{"compound": "GaP (F-43m) with Mg replacing 3.12% of the Ga atoms (7.7×10²⁰ cm⁻³)", "system": "periodic array of neutral dopants, at the undoped r2SCAN lattice, no spin-orbit coupling", "method": "r2SCAN", "remark": "the same calculation in HSE06 missed its lab check", "calculated ΔEg (undoped host, same hole density, jellium background) [eV]": 0.024, "hole optical mass in the jellium-doped pure host at equal carrier density [m_0]": 0.458, "unscreened ħω_p (undoped host, same hole concentration in jellium) [eV]": 1.52}